Computed values

optB86b-vdW run on K4AgAuP2 [C2/m], neutral P vacancy, 32-atom cell (remark: doubtful: the moment doesn't fit the electron count, so bands are partly filled on this k-mesh) finished: total spin magnetic moment of the cell = 0.850 Bohr magnetons, largest local magnetic moment (spin contribution) = 0.038 Bohr magnetons
DFT-PBEsol run on Cu2CdGeTe4 [I-42m], Cu-site Au, 1 in 8 finished: substitution energy = 0.3 eV
DFT-r2SCAN run on Ag4AlGa3Te8 [Cm] finished: ΔHf = -0.3 eV atom⁻¹
DFT-PBEsol run on Hf5Ge3 [P6_3/mcm], Hf-site Ag (8-fold site), 1 in 20 finished: substitution energy = 1.9 eV
DFT-r2SCAN run on Hf3Ge3N8 [C2] finished: computed max. energy gap near EF = 2.256 eV, computed E_gap (HOMO-LUMO) = 2.256 eV
DFT-PBEsol run on BiSeBr, neutral Bi antisite on the Br site in a sheet, 36-atom cell (remark: doubtful) finished: VBM depth below vacuum = 5.6 eV
DFT-PBEsol run on Au10Zn2Bi [P-1], Zn-site Al (site 1 of 2), 1 in 4 finished: unit cell dimension a = 5.468 Å, unit-cell edge length b = 6.964 Å, lattice constant c = 7.200 Å, mean dopant-site bond length (CN = 10) = 2.693 Å, lattice volume change on a per-atom basis = 0.181 %
DFT-r2SCAN run on YScGa [P4/nmm], neutral Ga antisite on the Y site, 24-atom cell finished: average displacement of first-nearest-neighbor atoms away from the defect site = -0.026 Å, maximum atomic displacement in the host lattice = 0.192 Å
DFT-r2SCAN run on ZrTiAs2 [P-3m1], (11-20) surface, 7.4 Å film finished: work function = 4.2 eV
DFT-r2SCAN run on WAl3 [C2/m], neutral H interstitial defect, 32-atom cell finished: maximum atomic displacement in the host lattice = 0.117 Å
PET-OMAD-S (machine-learned potential) run on TiV2Ru [F-43m] finished: atomic volume = 14 Å³ per atom
r²SCAN+rVV10 run on W [Pm-3n], Fe substituting for W (12-fold site), 1 in 32 finished: near-Fermi-level density of states (DOS, window half-width ≈ 0.4 eV) = 0.403 states/eV per atom, spin polarization ratio near the Fermi energy = 6.47 %, total spin magnetic moment of the cell = 2.14 Bohr magnetons, largest local magnetic moment (spin contribution) = 2.487 Bohr magnetons
HISS run on BaCaCuO3 [P-1], Ba-site Pb, 1 in 6 finished: near-Fermi-level density of states (DOS, window half-width ≈ 0.4 eV) = 0.089 states/eV per atom
DFT-PBEsol run on (100) Ni5Ga2Si surface [I4/mmm], 3.6 Å film (remark: doubtful) finished: near-Fermi-level density of states (DOS, window half-width ≈ 0.2 eV) = 0.728 states/eV per atom
PET-MAD-S 1.6 (machine-learned potential) run on Ti4Ni2P3 [Amm2], neutral Ti vacancy (site 2 of 3), 36-atom cell, from the pure elements finished: E_f = 1.8 eV
DFT-r2SCAN run on CdSnCl6 [R-3], (11-20) surface, 9.4 Å film finished: electron affinity = 6.2 eV
DFT-PBEsol run on ScIrGa2 [Cmcm] finished: compression modulus = 131 GPa
DFT-r2SCAN run on (101) Hg2SiS4 surface [I-42m], 10.1 Å film finished: electron affinity = 4.4 eV
r²SCAN+SOC run on NbV4W5 [P4/mmm] finished: computed E_gap = 0.0 eV
DFT-r2SCAN run on YSc2AlN4 [Cmmm], Se substituting for N (next to 1 Al, 4 Sc and 1 Y), 1 in 16 finished: computed max. energy gap near EF = 0.647 eV, computed E_gap (HOMO-LUMO) = 0.000 eV
DFT (LDA) run on ZrV3C4 [R-3m], (11-20) surface, 4.5 Å film finished: work function = 4.1 eV
vdW-DF3-opt1 run on (100) Cd4ZnSTe4 surface [Imm2], 6.7 Å film (remark: doubtful: the cells may differ in a second way, such as a distortion that only some of them made, so their differences needn't come from the stated change) finished: electron affinity = 4.1 eV
r²SCAN+rVV10 run on MoFePt14 [P4/mmm], neutral Mo-on-Pt antisite (site 3 of 5), 32-atom cell finished: near-Fermi-level density of states (DOS, window half-width ≈ 0.4 eV) = 0.898 states/eV per atom, spin polarization ratio near the Fermi energy = -0.75 %, largest local magnetic moment (spin contribution) = 3.606 Bohr magnetons
WC run on BaAgVTe3 [P2_1/m] (remark: doubtful: it includes the strain energy of another functional's geometry) finished: ΔHf = -0.7 eV atom⁻¹